Mg17TlAl11 (space group No. 8) / r2SCAN meta-GGA / net spin moment 0.0 μB per atom
Mn2Ni (space group Pnma) / r2SCAN+rVV10 / net spin moment 0.0 μB per atom